First-principles data

MgZn₅S₅Se (#156), selenium-site phosphorus (P_{Se}), site fraction 1/4 by r2SCAN+D3(BJ)-ATM => substitution energy 1.99 eV
PbFCl-type HoSF by PBEsol => magnetic moment per atom 1.33 μB/atom
yttrium zirconium oxide (Y₂ZrO₅) (#15) by HSE06 => calculated largest energy gap near the Fermi level 5.933 eV, calculated E_LUMO − E_HOMO 5.933 eV
Nb-Ru-Au compound Nb₂Ru₂Au (#127), gold-site nickel (Ni_{Au}), site fraction 1/6 by r2SCAN => unit-cell edge length a 7.325 angstrom, c-axis lattice parameter 3.049 angstrom, mean dopant-site bond length (CN = 14) 2.986 angstrom, ΔV_atom/V_atom -0.721 %
gallium aluminum arsenide (Ga₃Al₂As₅) (#119), (100) facet, d_slab = 8.0 Å by PBEsol => ionization potential 5.13 eV
CrB-type LaGa, (100) facet, d_slab = 8.9 Å by r2SCAN+SOC (remark: doubtful: it includes the strain energy of another functional's geometry) => E_surf 1.07 J/m^2
Pb₄F₇I (#63), neutral vacancy on the fluorine sublattice (V_{F}) (11-fold site), supercell of 24 atoms by r2SCAN+rVV10 => calculated largest energy gap near the Fermi level 2.044 eV, calculated E_LUMO − E_HOMO 0.537 eV
kyanite (Al₂SiO₅) by DSH => calculated largest energy gap near the Fermi level 9.843 eV, calculated E_LUMO − E_HOMO 9.843 eV; vs measured: band gap 9.4 eV (kyanite, 300 K, normal-incidence specular reflectance)
Sn₂GeCl₈ (#14) by LDA (remark: doubtful: it includes the strain energy of another functional's geometry) => excess enthalpy over a mechanical mixture of P21/c Sn₃Cl₈ and P21/c Ge₃Cl₈ 5.659 meV per atom
lithium ruthenium oxide (LiRuO₃) (#11), (001) facet, d_slab = 14.2 Å by r2SCAN => E_surf 0.92 J/m^2
Ta-Nb compound TaNb₁₁ (#71) by r2SCAN => mean atomic volume 18.0 Å^3/atom
platinum palladium telluride (PtPdTe₄), (110) thin film, about 12 Å thick, orientation given in the ordered crystal's axes, with sulfur in place of the outermost tellurium by PBEsol => calculated band gap 0.00 eV